DFT results

reactant adduct in the vapor-phase ligand-exchange step Ta(CH3)3Cl2 + SiCl(CH3)3 → Ta(CH3)2Cl3 + Si(CH3)4, spin multiplicity 1
functional: ωB97M-V//ωB97X-D3(BJ)
remark: not checked against measurements
ΔH(298 K) relative to separated reactants: -15.6 kJ/mol

zinc-blende SiGe in F-43m, B on Ge's site next to a vacancy of Si, an ordered alloy, charge 0, C3v symmetry
functional: DFT-r2SCAN
remark: may depend on the cell's size and k-points
mean B–Si distance (defect B to 3 Si neighbours): 2.030 Å
net integrated spin magnetization: 1 μ_B

4H-carborundum, P at the Si position paired with vanadium at the Si position, 4H polytype, charge +1, spin 1/2, on the quasi-cubic site of Si and the quasi-cubic site of Si, about C1 symmetry, nucleus: C with 3 Si at 1.87 to 1.89 Å and 1 V at 1.95 Å, 1.95 Å from the atom with the most spin
functional: DFT-HSE06
principal ¹³C hyperfine coupling constant of smallest magnitude: -17.2 MHz
principal ¹³C hyperfine coupling constant of intermediate magnitude: -19.5 MHz
A(¹³C) principal value (largest in magnitude): -21.0 MHz
core-polarization contribution to the ¹³C isotropic hyperfine coupling constant: 4.45 MHz

wurtzite-structure Zn0.67Mg0.33O with 4.17% cation-site occupancy by lanthanum and 2.08% charge-compensating metal-site vacancies, fully relaxed Zn29Mg16La2O48 supercell, one special quasi-random structure
functional: r²SCAN+rVV10
volume per cation: 23.87 Å³
c/a axial ratio: 1.560
mean wurtzite u value: 0.3951

amorphous Si4O5N2, reaction Si-N + HBr → Si-Br + H-N of one molecule with one Si-N bond, lowest found in a search over such bonds
functional: r²SCAN+rVV10
remark: this method missed its lab check on reaction energies; a learned potential made the glass
E(product) − E(empty glass) − E(free molecule): -1.57 eV

o-Hf0.5Zr0.5O2 layer with a TiN(111) electrode on each side, Zr atom (bonded to 5 O at 2.17 to 2.34 Å; bonded to the added O; 2.5 Å into the orthorhombic Hf0.5Zr0.5O2 from the electrode's outer plane that the polarization points towards) at interstitial O (1.4 Å outside the electrode's outer plane that the polarization points towards) in a stack
functional: PBEsol ΔSCF on r²SCAN geometries
remark: atoms' shifts narrowly missed their lab check; one small model of the interface; the stack's own moments are left out; a final state screened by an electron from the metal, up to 1 eV under the poorly screened one; the oxide's binding energies are probably too high
Zr 3d BE shift vs. ZrF4(g) (solid from EF, gas from E_vac): -10.77 eV

otherwise Cl-terminated Si(001)-(2×1), reaction Ga(CH3)3(g) → Ga(CH3)2* + CH3* (dissociative adsorption) at the two atoms of one dimer (bare Si and bare Si), cell area 2.36 nm²
functional: HSE06-D3(BJ)//r²SCAN+rVV10 with a ωB97M-V cluster correction
remark: not checked against measurements
E_ads before reaction (negative = bound): -1.29 eV
reaction energy relative to the separated reactants: -3.17 eV

amorphous indium-gallium oxide (1:5 In:Ga), O atom (bonded to 3 Ga; 3.82 Å from the defect) at interstitial H (charge +1; as a hydroxyl; nearest metals Ga at 2.3 Å, Ga at 2.5 Å, Ga at 2.7 Å, In at 2.9 Å and In at 3.1 Å)
functional: DFT-r2SCAN
remark: not checked against measurements; a learned potential made the glass; without the cell's charged background, about 0.2 eV higher per unit of positive charge; with the core hole its sign may differ
ΔEB(O 1s, initial state) with respect to the pristine-film O average: 0.08 eV
ΔEB(O 1s, initial state) with respect to the same site in the defect-free cell: 0.63 eV

gas-phase reaction Ru(C2H5)Cp(CO)2 + Si(O)(OSiH3)2 → Ru(OSi(OSiH3)2(CH2CH3))Cp(CO)2, second reactant: a molecular model of a silanone, which is an Si=O; surface modeled: silica
functional: r²SCAN-D4//ωB97X-D3(BJ)
remark: not checked against measurements
enthalpy of the singlet transition state for step 2 of 2 relative to the separated reactants at 298 K: -83.9 kJ/mol

Ga DB backed by three N atoms near the interface of SiO2 with the polar faces of GaN, 0.7 Å into the GaN from interface 1, the Ga face, (0001), of GaN against SiO2, total charge 0, reaction: among the atoms of Ga• + H2S, a step that breaks Ga-O, Ga-O and S-H and forms Ga-H and Ga-S
functional: r²SCAN+rVV10
remark: one path at one site in one model; a more direct path may be much lower; the top is that of the reactants' approach, before the bond breaks; not checked against measurements
transition-state energy, ETS, with the bare neutral dangling bond and H2S in the gas phase as the energy zero: 0.80 eV

theta-Al2O3 in C2/m, N on O's site next to interstitial H, charge +1, spin 1/2, on the O site with 3 Al at a mean 1.79 Å, about C1 symmetry, nucleus: Al with 3 O at 1.72 to 1.85 Å and 1 N at 1.82 Å, 1.82 Å from the atom with the most spin
functional: DFT-HSE06
remark: this charge is never the stable one; the isotropic part lacks core polarization
principal ²⁷Al hyperfine coupling of smallest magnitude: -36.4 MHz
²⁷Al principal hyperfine constant Aii (middle in magnitude): -37.4 MHz
largest-magnitude principal component of A(²⁷Al): -39.7 MHz

cubic indium monophosphide in No. 216, aluminum on the indium sublattice at the P-core 30° Shockley partial dislocation, Burgers vector 1/6⟨112⟩, line along ⟨110⟩, glide plane (111), core structure: glide set, with its core atoms paired along the line, one defect per 16.7 Å of line
functional: HSE06 on r²SCAN geometries
remark: not checked against measurements
most stable charge state at the dislocation core with the Fermi level at mid-gap: 0.00 e
most stable charge state in the bulk with the Fermi level at mid-gap: 0.00 e

wurtzite GaN (0001) slab model (space group P63mc, 7 cation layers, no substrate), 2×2 cell, 3 OH⁻ on the positive face and 3 H⁺ on the negative face, 1 Al substituting Ga per 35 Å² cell, dopants in the outermost cation layer of the negative face
functional: r²SCAN on r²SCAN+rVV10 geometries
remark: not checked against measurements; sensitive to the arrangement of H
change in the vacuum level difference across the slab relative to the undoped slab (positively polarised face minus negatively polarised face): 0.10 eV

one extra Ag atom in amorphous SiC:H containing 42% H, charge state 0, averaged over the lowest-energy site in each cell
functional: DD-PBE0 on r²SCAN geometries
remark: not checked against measurements; the glass is a bond-switching model
solution energy relative to a free Ag atom: -0.18 eV

a single Cu adatom on Pt(111) with a quarter monolayer of I
functional: transition-state theory on RPBE
remark: not checked against measurements; the added element's arrangement is assumed; the prefactor is assumed, and may be tenfold off
adatom hop rate per path along the easy diffusion direction at 25 °C: 2.4e+06 s⁻¹
adatom hop rate per path along the easy diffusion direction at 100 °C: 5.9e+07 s⁻¹
adatom hop rate per path along the easy diffusion direction at 250 °C: 2.4e+09 s⁻¹
adatom hop rate per path along the easy diffusion direction at 400 °C: 2e+10 s⁻¹

NH3-promoted Si–C hydrolysis in water of Si(OH)2F-CH3 (a cluster model of low-k organosilicate glass), microsolvated by 3 extra waters, 1 mol/L etchant, associative route
functional: r²SCAN-D4/SMD//B3LYP-D4
remark: this method missed its lab check
relative Gibbs energy of the pre-reactive complex (25 °C, separated reactants as zero): 4.3 kJ/mol
Gibbs free energy of the first transition state (Si-O bond formation and H transfer) relative to the separated reactants at 25 °C: 42.3 kJ/mol
free energy ΔG of the reaction intermediate referenced to infinitely separated reactants (adduct, 25 °C): 27.6 kJ/mol
Gibbs free energy of TS2 (Si–C bond cleavage with H transfer) relative to the separated reactants at 25 °C: 136.5 kJ/mol
Gibbs free energy of the product complex relative to the separated reactants at 25 °C: -89.1 kJ/mol

surface reaction MoO(OH)(ads) + H(ads) → MoO(ads) + H2O(ads) on Si-terminated hexagonal MoSi2(10-11)
functional: harmonic transition-state theory on RPBE//rev-vdW-DF2
remark: the saddle is only one stage's, and another may be higher; the barrier may be far too high, as the path may not begin at the reactant's lowest pose; DFT didn't follow the whole path
log10 of the forward rate constant in s⁻¹ at 200 °C, per site at unit coverages: -6.3
log10 of the forward rate constant in s⁻¹ at 300 °C, per site at unit coverages: -2.8
log10 of the forward rate constant in s⁻¹ at 400 °C, per site at unit coverages: -0.4
log10 of the reverse rate coefficient in s⁻¹ per surface site at 300 °C, for unit coverages of the reacting species: 7.9

gas-phase dissociative ionization e⁻ + PMe2(OiPr) → PMe(OiPr) + CH3⁺ + 2 e⁻
functional: ωB97M-V//ωB97X-D3(BJ)
remark: not checked against measurements
thermochemical threshold Eth(0 K): 12.79 eV

ferroelectric o-phase (Pca21) Hf0.5Zr0.5O2 (001) layer between two grounded Ti-terminated TiN (111) contacts, 8 cation planes thick, ordered alloy, rock-salt TiN strained to fit the film, abrupt single-domain model, polarization counted from cubic fluorite, with 1/2 O added and 1/2 H added for each outermost cation at its top interface, polarized away from the top interface
functional: RPBE on r²SCAN+rVV10 geometries
remark: not checked against measurements; the film became distorted at an interface; the reference film became distorted at an interface
electron barrier shift ΔΦe at the upper interface (nonstoichiometric minus stoichiometric): -0.13 eV

amorphous indium-zinc oxide (1:2 In:Zn), O atom (bonded to 3 In and 1 Zn at 2.00 to 2.20 Å), quenched sample no. 4, free of defects
functional: r²SCAN with semicore states
remark: such values missed their lab check; a learned potential made the glass; the sign means little, as η is near 1
C_Q(¹⁷O): 2.06 MHz

α-diarsenic triselenide, K_As center, Wyckoff site 4e with 3 Se neighbors at an average distance of 2.42 Å, under the growth conditions most favorable to the defect, Δμ_K = -2.52 eV and Δμ_As = -0.34 eV relative to the elemental phases
functional: r²SCAN+rVV10 with HSE06 band edges
remark: not checked against measurements
E_form at the VBM (q = 0): 1.00 eV
E_form at the VBM (q = -2): 3.54 eV
formation energy for EF in the middle of the band gap: 1.00 eV

amorphous In-Ga-Zn oxide (In:Ga:Zn = 5:1:3), Zn atom (bonded to 5 O; 3.87 Å from the defect) at an O vacancy holding one H (charge +1; as H on metal; the missing O was bonded to 2 In and 2 Zn; nearest metals Zn at 1.8 Å, In at 2.2 Å, In at 2.2 Å, Zn at 2.9 Å and Zn at 3.5 Å)
functional: HSE06 on r²SCAN geometries
remark: such values missed their lab check; a learned potential made the glass
⁶⁷Zn NMR quadrupolar coupling parameter C_Q: 17.9 MHz

reactant complex of the gas-phase ligand exchange Ru(MeCp)2 + AlCl3 → Ru(MeCp)Cl + Al(MeCp)Cl2, spin multiplicity 1
functional: ωB97X-D3(BJ)
ruthenium–carbon distance for the bond that the reaction cleaves: 2.14 Å
MBO of the Ru–C bond that breaks in the reaction: 2.24
aluminum–chlorine distance for the bond that the reaction cleaves: 2.10 Å
MBO of the Al–Cl bond that breaks in the reaction: 1.16
Ru–Cl distance (bond formed in the reaction): 5.03 Å
Mayer bond order of the Ru–Cl bond formed in the reaction: 0.00

amorphous WO3, reaction W-O + H2S → W-SH + H-O of one molecule with one W-O bond, at one 1.94 Å bond picked for a low transition state, with the attacked W bonded to 5 O, and the leaving O to 2 W at an angle of 105° to the bond, with the molecule beside it, before it reacts
functional: r²SCAN+rVV10
remark: a learned potential made the glass; other bonds change too; its cells are open ones, with large voids
W(attacked)–O(leaving) distance: 1.97 Å
d(W–S) between the attacked atom and the S from the molecule: 2.70 Å
distance between the S of the molecule and the transferred H: 1.35 Å
leaving O–transferred H separation: 2.79 Å